compound, system, functional, remark, result
Ge–Ge bond oxidation in Ge(GeH₃)₃-GeH₃ (a germanium cluster model) by H₂O₂ in aqueous solution, "single-step oxidation in 1 M etchant, 3 extra water molecules treated explicitly", PBE0-D3(BJ)/SMD//B3LYP-D4, "this method missed its lab check; the change with temperature is unreliable; B3LYP-D4 and ωB97M-V disagree, so the saddle may be misplaced; ωB97M-V's barriers for Ge and SiGe are far above those from measured etch rates", log10 of the per-bond transition state theory rate in s⁻¹ at 80 °C in 1 M etchant -11.4
the aqueous cleavage of the Ge-O bond of GeF3-OSiH3 (a cluster model of SiGe's oxide) by H3PO4, "3 further explicit waters, etchant at 1 mol/L, associative path", PBE0-D3(BJ)/SMD//B3LYP-D4, this method missed its lab check; the change with temperature is unreliable, log10 of the per-bond transition state theory rate in s⁻¹ at 80 °C in 1 M etchant 5.7; log10 of the per-bond transition state theory rate in s⁻¹ at 160 °C in 1 M etchant 5.8
Ge–H bond scission by OH⁻(aq) in the GeH(GeH₃)₂-H cluster model of germanium, "direct mechanism with no adduct intermediate, 3 additional explicit waters, etchant concentration 1 mol/L", LC-ωPBE-D3(BJ)/SMD//B3LYP-D4, "this method missed its lab check; the change with temperature is unreliable; rough, as its top isn't a saddle; ωB97M-V's barriers for Ge and SiGe are far above those from measured etch rates", log10 of the per-bond transition state theory rate in s⁻¹ at 80 °C in 1 M etchant -7.3
"aqueous reaction Al(OH)₂(H₂O)-OSi(OH)₃ + HF (Al–O cleavage, Al silicate cluster model)", "3 additional explicit H₂O, etchant at 1 mol L⁻¹, path starting with binding of the new group at the metal center", LC-ωPBE-D3(BJ)/SMD//B3LYP-D4, "this method missed its lab check; the change with temperature is unreliable; the metal has fewer neighbors than in many solids, so may react far more easily than its film; the metal may hold too few waters; ωB97M-V's barriers on metals are below measured ones; forms with a further bridge, which can be much lower, were left out", log10 of the per-bond transition state theory rate in s⁻¹ at 80 °C in 1 M etchant 6.2
H₃PO₄-aided Si-O hydrolysis step in aqueous etching of Ti silicate (cluster model Si(OH)₃-OTi(OH)₃), "extra explicit waters: 3, etchant: 1 M, mechanism: associative", ωB97M-V/C-PCM//B3LYP-D4, "this method missed its lab check; the change with temperature is unreliable; the metal has fewer neighbors than in many solids, so may react far more easily than its film; the metal may hold too few waters; forms with a further bridge, which can be much lower, were left out", log10 of the per-bond transition state theory rate in s⁻¹ at 80 °C in 1 M etchant -4.2; log10 of the per-bond transition state theory rate in s⁻¹ at 160 °C in 1 M etchant -3.4
Ge-Ge bond-breaking step in germanium etching by aqueous F⁻ (cluster model Ge(GeH₃)₂F-GeH₃), "extra explicit waters: 3, etchant: 1 M, mechanism: associative", ωB97M-V/C-PCM//B3LYP-D4, this method missed its lab check; the change with temperature is unreliable; ωB97M-V's barriers for Ge and SiGe are far above those from measured etch rates, log10 of the per-bond transition state theory rate in s⁻¹ at 80 °C in 1 M etchant -5.8
the aqueous cleavage of the Si-N bond of Si(OH)2-NH in the ring Si(OH)2NH(SiH2NH)2 (a cluster model of silicon nitride) by H3PO4, "3 further explicit waters, etchant at 1 mol/L, associative path", r2SCAN-D4/SMD//B3LYP-D4, this method missed its lab check; the change with temperature is unreliable; ωB97M-V's Si-N barriers are far below those from measured etch rates, log10 of the per-bond transition state theory rate in s⁻¹ at 80 °C in 1 M etchant 7.3; log10 of the per-bond transition state theory rate in s⁻¹ at 160 °C in 1 M etchant 6.3
"aqueous cleavage of the Ga-O bond of Ga(OH)2(H2O)-OSn(OH)3 (a cluster model of an oxide of In, Ga, Zn or Sn, such as IGZO or ITO) by water", "extra explicit H2O: 3, medium: pure water, reaction: hydrolysis", ωB97M-V/C-PCM//B3LYP-D4, "this method missed its lab check; the change with temperature is unreliable; the metal has fewer neighbors than in many solids, so may react far more easily than its film; the metal may hold too few waters; ωB97M-V's barriers on metals are below measured ones; forms with a further bridge, which can be much lower, were left out", log10 of the Eyring rate constant per bond (s⁻¹) in pure water at 80 °C 8.6; log10 of the Eyring rate constant per bond (s⁻¹) in pure water at 160 °C 9.3